Calculations on Mg_4 cluster on α-cristobalite SiO₂(101) with 4.9 single silanols per nm² (lowest form found, unreacted with the surface) with GGA-PBEsol (remark: the same calculation in r2SCAN+rVV10 missed its lab check) yield a binding energy per atom against isolated adatoms (positive if bound) of 0.46 eV, an energy per atom relative to the bulk metal of 1.07 eV, a binding energy per atom against free atoms (positive if bound) of 0.64 eV and an energy to split into adsorbed clusters of 2 and 2 atoms of 1.54 eV. With harmonic transition-state theory on r²SCAN+rVV10//rev-vdW-DF2, we obtain for the reaction SiHCl3* → SiCl3* + H* on Co/Si-terminated CoSi(100) precovered with 3.4 CO per nm² (1.17 nm² cell) (remark: the same calculation in rev-vdW-DF2 missed its lab check on clean surfaces' barriers; an earlier saddle may be higher; the slab's lower magnetic state isn't used; may be too fast, as any rise to the separated fragments isn't counted) a log10 of the reaction probability per collision from the gas (300 °C, if the layer doesn't block it) of 0.0. Calculations on interstitial Fe in zinc-blende GaAs [F-43m] (charge +2, spin 2, about C3v symmetry, nucleus: As with 1 Fe at 2.48 Å and 4 Ga at 2.51 to 2.55 Å, 2.48 Å from the atom with the most spin, mean of 3 alike) with HSE (remark: the isotropic part lacks core polarization; in a test radical the isotropic part was over 25% off the all-electron value) yield a principal ⁷⁵As hyperfine value (smallest in size) of 0.94 MHz, a principal ⁷⁵As hyperfine value (middle in size) of 7.47 MHz and a principal ⁷⁵As hyperfine value (largest in size) of 18.1 MHz. With GGA-PBEsol, we obtain for the band of the bend of SiH bonded to three Si (4 modes per cell) beside the reacting site before the step SiH2Cl2(g) → SiHCl2* + H* (at two neighbouring top atoms (bare Si and bare Si)) on otherwise hydrogen-terminated Si(111) surface (1.2 nm² cell) a harmonic wavenumber (intensity-weighted mean) of 591 cm-1. With DD-PBE0 on HSE06 geometries, we obtain for Y on Hf's site next to a vacancy of O in HfO2 [Pca21] (charge +2, spin 1/2, on the O site with 3 Hf at a mean 2.10 Å, about C1 symmetry, nucleus: Y with 7 O at 2.17 to 2.82 Å, part of the defect, 2.34 Å from the atom with the most spin) (remark: the electron may be partly the host's own; the isotropic part lacks core polarization) an isotropic ⁸⁹Y hyperfine coupling a of 1.02 MHz and an axial ⁸⁹Y hyperfine coupling b (A∥ = a + 2b) of -0.65 MHz. Calculations on the aqueous conversion of [ReO2(C6H6O7)(OH)(H2O)] (distorted octahedral, singlet, ligand bound by 1 alcohol O and 1 carboxyl O, protonated at carboxyl O ×2) to [ReO3(C6H7O7)] (trigonal bipyramidal, singlet, ligand bound by 1 alcohol O and 1 carboxyl O, protonated at carboxyl O ×3) (balanced by liquid water; ligand, in any protonation state: citrate) with LC-ωPBE-D3(BJ)/SMD//B3LYP-D4 with no outer waters (remark: not checked against measurements) yield a standard Gibbs energy change at 25 °C of -29.4 kJ/mol. With r²SCAN ΔSCF, we obtain for a complex of a nitrogen atom occupying an oxygen lattice site and a nitrogen atom occupying an oxygen lattice site in quartz-type GeO₂ (charge 0, atom: N with 1 N at 1.50 Å and 2 Ge at 1.85 to 1.86 Å, part of the defect) (remark: such values missed their lab check) a core-level N 1s binding-energy shift (relative to N on O's site at charge -1) of 3.60 eV, an initial-state part of the N 1s shift (relative to N on O's site at charge -1) of 3.52 eV and a final-state (screening) part of the N 1s shift (relative to N on O's site at charge -1) of 0.08 eV. With HSE06 on r²SCAN geometries, we obtain for an H atom (neighbours Ga at 1.65 Å (which has 4 O), Ga at 2.10 Å (4 O); nearest O at 2.48 and 2.55 Å) at an O vacancy holding one H (charge +1; as H on metal; the missing O was bonded to 3 Ga; nearest metals Ga at 1.9 Å, Ga at 2.1 Å, Ga at 2.1 Å, Ga at 3.0 Å and Ga at 3.2 Å) in non-crystalline Ga₂O₃ (remark: such values missed their lab check, which had only other elements; a learned potential made the glass) a quadrupole coupling C_Q of ²H of 0.058 MHz and a field-gradient asymmetry η of 0.35. With B2GP-PLYP-D3(BJ)//ωB97X-D3(BJ), we obtain for the gas-phase ion-pair formation e⁻ + CrO2(OH)(OtBu) → CrO(OH)(OtBu)⁺ + O⁻ + e⁻ (remark: not checked against measurements; the double hybrid and the other functionals disagree; spin-contaminated) a thermochemical threshold energy at 0 K of 13.92 eV. Calculations on diffusion of subsurface P toward the Nb(110) surface (1.6 P atoms/nm², from its most stable site 2.15 to 4.3 Å deep to that on the surface) with RPBE + harmonic transition-state theory on rescaled rev-vdW-DF2 geometries and vibrations (remark: not checked against measurements) yield a log10 of the rate constant in s⁻¹ (200 °C) of -2.2, a log10 of the rate constant in s⁻¹ (300 °C) of 0.5 and a log10 of the rate constant in s⁻¹ (400 °C) of 2.3. Calculations on an O atom (neighbours Ga at 1.81 Å (which has 4 O), Ga at 1.86 Å (4 O), In at 2.12 Å (6 O); 2.06 Å from the defect) at an O vacancy (charge +2; the missing O was bonded to 1 In and 2 Ga; nearest metals Ga at 2.3 Å, Ga at 2.4 Å, In at 2.6 Å, Zn at 2.8 Å and Ga at 3.1 Å) in amorphous mixed oxide of indium, gallium and zinc in the atomic proportions 2:3:1 with LAK ΔSCF on r²SCAN geometries (remark: not checked against measurements; a learned potential made the glass; includes a lasting rearrangement of the glass; without the cell's charged background, about 0.2 eV higher per unit of positive charge) yield a core-level O 1s binding-energy shift (relative to its element's mean in the defect-free film) of 0.61 eV. With rev-vdW-DF2, we obtain for the band of the skeletal bend at N bonded to two C and two Mo (mixed with the skeletal bend at Mo bonded to 10 Mo and N; one mode per cell) at the reacting site after the step SiH3(NiPr2) → SiH3* + NiPr2* on bare Mo(110) (1.1 nm² cell) (remark: such values missed their lab check in r2SCAN+rVV10; the product may have lower forms) a harmonic wavenumber of 562 cm-1.